Relaxed structures from a DFT study of these cases:
- rock-salt MgO with 2 Zn for Mg in 16 formula units; one quasi-random cell, stress-free
- wurtzite MgO with 2 Zn for Mg in 16 formula units; one quasi-random cell, stress-free
- wurtzite ZnO; stress-free

They can include metastable forms, forms that only their symmetry keeps from distorting, and reference structures, such as a clean host or a free molecule. Many lattices were held, and may come from another functional. Learned potentials proposed many of the starting structures, and made any amorphous part.

A crystal, started in the rock salt structure (Mg7ZnO8), relaxed in PBEsol with the lattice free:
{"group": "Fmmm", "cell": {"a": 8.435, "b": 11.926, "c": 11.933}, "sites": [["Mg", "8i", 0, 0, 0.125], ["Mg", "16k", 0.25, 0.1249, 0.25], ["Mg", "16m", 0, 0.2499, 0.3751], ["Mg", "16o", 0.2496, 0.1248, 0.5], ["O", "8h", 0, 0.125, 0], ["O", "8h", 0, 0.1274, 0.5], ["O", "16j", 0.25, 0.25, 0.125], ["O", "16m", 0, 0.1264, 0.2486], ["O", "16n", 0.2472, 0, 0.1251], ["Zn", "8i", 0, 0, 0.3745]]}

A crystal, started in the rock salt structure (Mg7ZnO8), relaxed in r2SCAN+rVV10 with the lattice free:
{"group": "Fmmm", "cell": {"a": 8.393, "b": 11.868, "c": 11.871}, "sites": [["Mg", "8i", 0, 0, 0.1249], ["Mg", "16k", 0.25, 0.1251, 0.25], ["Mg", "16m", 0, 0.25, 0.1249], ["Mg", "16o", 0.2499, 0.125, 0.5], ["O", "8h", 0, 0.125, 0], ["O", "8h", 0, 0.1279, 0.5], ["O", "16j", 0.25, 0.25, 0.125], ["O", "16m", 0, 0.1266, 0.2485], ["O", "16n", 0.2469, 0, 0.1251], ["Zn", "8i", 0, 0, 0.3745]]}

A crystal, started in the rock salt structure (Mg7ZnO8), relaxed in LDA with the lattice free:
{"group": "Fmmm", "cell": {"a": 8.337, "b": 11.787, "c": 11.794}, "sites": [["Mg", "8i", 0, 0, 0.125], ["Mg", "16k", 0.25, 0.125, 0.25], ["Mg", "16m", 0, 0.2499, 0.3751], ["Mg", "16o", 0.2497, 0.1248, 0.5], ["O", "8h", 0, 0.125, 0], ["O", "8h", 0, 0.1273, 0.5], ["O", "16j", 0.25, 0.25, 0.125], ["O", "16m", 0, 0.1264, 0.2486], ["O", "16n", 0.2473, 0, 0.1251], ["Zn", "8i", 0, 0, 0.3745]]}

A crystal, started in the wurtzite structure (Mg7ZnO8), relaxed in PBEsol with the lattice free:
{"group": "P2/m", "cell": {"a": 7.36, "b": 6.972, "c": 7.367, "beta": 110.21}, "sites": [["Mg", "2m", 0.041, 0, 0.2085], ["Mg", "2m", 0.4571, 0, 0.2923], ["Mg", "2n", 0.0426, 0.5, 0.2084], ["Mg", "4o", 0.2089, 0.2499, 0.542], ["Mg", "4o", 0.2912, 0.2513, 0.9593], ["O", "2m", 0.2086, 0, 0.0422], ["O", "2m", 0.2919, 0, 0.4591], ["O", "2n", 0.204, 0.5, 0.0371], ["O", "2n", 0.2876, 0.5, 0.4548], ["O", "4o", 0.0419, 0.2497, 0.7081], ["O", "4o", 0.4581, 0.249, 0.7922], ["Zn", "2n", 0.458, 0.5, 0.2914]]}

A crystal, started in the wurtzite structure (Mg7ZnO8), loosely relaxed in r2SCAN+rVV10 with the lattice free:
{"group": "P2/m", "cell": {"a": 7.325, "b": 6.938, "c": 7.329, "beta": 110.21}, "sites": [["Mg", "2m", 0.0411, 0, 0.2084], ["Mg", "2m", 0.4572, 0, 0.2923], ["Mg", "2n", 0.0421, 0.5, 0.2085], ["Mg", "4o", 0.2086, 0.2495, 0.542], ["Mg", "4o", 0.2911, 0.2508, 0.9592], ["O", "2m", 0.2083, 0, 0.0423], ["O", "2m", 0.2919, 0, 0.4588], ["O", "2n", 0.2041, 0.5, 0.0372], ["O", "2n", 0.2866, 0.5, 0.4554], ["O", "4o", 0.0419, 0.2495, 0.7082], ["O", "4o", 0.4578, 0.2481, 0.7925], ["Zn", "2n", 0.4581, 0.5, 0.2915]]}

A crystal, started in the wurtzite structure (Mg7ZnO8), loosely relaxed in LDA with the lattice free:
{"group": "P2/m", "cell": {"a": 7.278, "b": 6.899, "c": 7.285, "beta": 110.32}, "sites": [["Mg", "2m", 0.0411, 0, 0.2085], ["Mg", "2m", 0.4572, 0, 0.2923], ["Mg", "2n", 0.0426, 0.5, 0.2084], ["Mg", "4o", 0.209, 0.25, 0.5419], ["Mg", "4o", 0.2912, 0.2512, 0.9591], ["O", "2m", 0.2085, 0, 0.0421], ["O", "2m", 0.2919, 0, 0.459], ["O", "2n", 0.2041, 0.5, 0.0372], ["O", "2n", 0.288, 0.5, 0.4547], ["O", "4o", 0.0419, 0.2498, 0.7081], ["O", "4o", 0.4581, 0.2492, 0.7922], ["Zn", "2n", 0.458, 0.5, 0.2912]]}
